{"formula": "β-Si3N4", "case": "O–O defect pair (O_N–O_i), energetically preferred configuration in each charge state", "xc": "r2SCAN", "remark": "the supercell may bias an open shell's anisotropy; not checked against measurements", "biaxial strain coefficient of the formation energy, (001) plane, tensile strain positive, charge state q = 0 [meV/%]": -145, "strain derivative of the defect formation energy for uniaxial stress along [100] (tensile strain positive), charge state 0, minimum over defect orientations [meV/%]": -58, "strain derivative of the defect formation energy for uniaxial stress along [100] (tensile strain positive), charge state 0, maximum over defect orientations [meV/%]": -33}
{"formula": "gas-phase reaction Al(CH3CH(CH2)CH3)2(dmap) → Al(CH3NCH2CH(CH3)O)(CH3CH(CH2)CH3)2 + CH3", "case": "dmap: 1-dimethylamino-2-propoxide", "xc": "optB88-vdW//PBE0-D3(BJ)", "remark": "not checked against measurements", "heat of reaction, ΔH, at 298 K [kJ/mol]": 285.8}
{"formula": "amorphous ternary oxide containing indium and zinc in a mole ratio of 1 to 5", "case": "O atom (bonded to 1 In and 3 Zn; 3.59 Å from the defect) at an O vacancy (charge 0; the missing O was bonded to 3 In and 2 Zn; nearest metals In at 1.5 Å, Zn at 2.2 Å, Zn at 2.3 Å, In at 2.6 Å and In at 2.6 Å)", "xc": "r2SCAN", "remark": "such values missed their lab check; a learned potential made the glass", "¹⁷O quadrupole coupling C_Q (eQV_zz/h) [MHz]": -2.89, "EFG tensor asymmetry": 0.51}
{"formula": "amorphous InGaZnO4 with 6.9 OH per 100 Å² of surface", "case": "HfCl4 adsorbed on a full inhibitor layer of (dimethylamino)trimethylsilane (bound by SiMe3(NMe2) + H* → SiC3H9* + C2H7N; 3.4 per nm²), less one molecule per cell,, 1.16 nm² of surface per supercell", "xc": "transition-state theory on HSE06-D3(BJ)//r²SCAN+rVV10", "remark": "not checked against measurements; it binds more strongly between the inhibitors; one patch of a glass that a learned potential made; the slab has a lower form; with estimated vibrations", "molecular desorption activation energy from the local Arrhenius slope at 250 °C [eV]": 0.54, "log10 k_des (k_des in s⁻¹) for desorption of the intact molecule at 150 °C": 10.0, "log10 k_des (k_des in s⁻¹) for desorption of the intact molecule at 250 °C": 11.3, "log10 k_des (k_des in s⁻¹) for desorption of the intact molecule at 350 °C": 12.1}
{"formula": "H2O/NiO(100) adsorption system with a bare substrate", "case": "adsorbed as the whole molecule, 0.73 per square nanometre", "xc": "HSE06-D3//r²SCAN+rVV10", "remark": "not checked against measurements; no Hubbard U", "adsorption energy E_ads (negative = exothermic) [eV]": -0.61}
{"formula": "cubic RuAl", "sg": "Pm-3m", "case": "under hydrostatic tension", "xc": "r2SCAN", "remark": "not checked against measurements; run without spin, though a magnetic state lies lower at the highest stress; in r2SCAN an instability sets in before the peak", "σ_ideal in hydrostatic tension (true stress, first peak) [GPa]": 36.2, "average engineering linear strain at the stress maximum [%]": 16, "normalised ideal triaxial strength σ_max/(3B)": 0.055}
{"formula": "amorphous In-Ga oxide (In:Ga = 1:5)", "case": "O atom (neighbours Ga at 1.85 Å (which has 4 O), Ga at 1.92 Å (4 O), Ga at 1.95 Å (4 O); 3.16 Å from the defect) at an O vacancy (charge +1; the missing O was bonded to 1 In and 2 Ga; nearest metals Ga at 1.9 Å, In at 2.2 Å, Ga at 2.4 Å, Ga at 3.4 Å and Ga at 3.7 Å)", "xc": "HSE06 on r²SCAN geometries", "remark": "not checked against measurements; a learned potential made the glass; this form is never the stable one in HSE06", "one-third of the trace of the ¹⁷O hyperfine tensor [MHz]": -45.3, "principal ¹⁷O HFCC (smallest in magnitude) [MHz]": -39.1, "oxygen-17 principal hyperfine parameter A of intermediate magnitude [MHz]": -39.4, "¹⁷O hyperfine principal value (largest in magnitude) [MHz]": -57.4}
{"formula": "clean CoSi2(111) with the surface stacking sequence Si/Co/Si", "case": "surface Co atom (bonded to 7 Si, and to Cl of the adsorbate; 0.5 Å below the adsorbate-free surface's top heavy atom) beside reacted HfCl4 (split into Cl3Hf (on Co and Si) and Cl (on Co and Si)), θ = 0.91 nm⁻²", "xc": "r²SCAN+rVV10", "remark": "other products may be lower", "smallest bond length d(Co–Si) [Å]": 2.31, "longest Co-Si bond distance [Å]": 2.39, "distance from surface Co to the bonded Cl atom of the adsorbate [Å]": 2.42}
{"formula": "gaseous Pd(CO)4⁻", "case": "doublet, in loosely held pieces, anion of: tetracarbonylpalladium", "xc": "ωB97X-D3(BJ)", "q_Hirshfeld(Pd) [e]": 0.25, "Hirshfeld spin population on the Pd atom": 0.11}
{"formula": "an isolated pair of neutral Ni and Ga atoms", "case": "lowest electronic state found, classical scattering by the repulsive part of the potential, by centre-of-mass energy", "xc": "scalar-relativistic ωB97M-V", "remark": "not checked against measurements", "σm at 100 eV [Å²]": 3.55, "σm at 300 eV [Å²]": 2.24, "σm at 1000 eV [Å²]": 1.19, "σm at 3000 eV [Å²]": 0.602}
{"formula": "reaction IrF2(OH)(g) → IrF(OH)(g) + F(g)", "xc": "CCSD(T)//ωB97X-D3(BJ)", "remark": "not checked against measurements", "bond dissociation energy (BDE) at 0 K [eV]": 3.38}
{"formula": "splitting of surface-bound BOC(CH3)(CHC(CH3)(O)) into surface-bound acac and one B adatom on the (110) face of Mo", "case": "acac: acetylacetonate", "xc": "rev-vdW-DF2", "remark": "this method missed its lab check", "intrinsic activation energy of the surface step, from the adsorbed reactant [eV]": 1.00}
{"formula": "gas-phase electron-impact dissociative ionization e + BHFCl → BHCl⁺ + F + 2e", "xc": "r²SCAN-D4//ωB97X-D3(BJ)", "remark": "not checked against measurements", "0 K thermochemical limit for the reaction [eV]": 14.82}
{"formula": "aqueous [VF3(H2O)3]⁻", "case": "octahedral, quartet", "xc": "ωB97M-V/SMD//B3LYP-D4 with no outer waters", "smallest Wiberg bond order among the V–F bonds": 0.30, "WBI_max(V–F)": 0.33, "lowest V–O(H2O) WBI": 0.18, "max. WBI(V–OH2)": 0.20}
{"formula": "Ni(Me-amd) adsorbed on Si-terminated NiSi2(111)", "case": "Me-amd: N,N'-dimethylacetamidinate", "xc": "r²SCAN+rVV10//rev-vdW-DF2", "remark": "the same calculation in rev-vdW-DF2 missed its lab check", "formation energy ΔEf with respect to solid nickel and gaseous CH4, NH3 and H2 [eV]": 2.81}
{"formula": "the gas-phase dissociative electron attachment e⁻ + IrHF → IrH⁻ + F", "xc": "B2GP-PLYP-D3(BJ)//ωB97X-D3(BJ)", "remark": "not checked against measurements; a ground state's spin is unsure; spin-contaminated", "0 K thermochemical limit for the reaction [eV]": 2.69}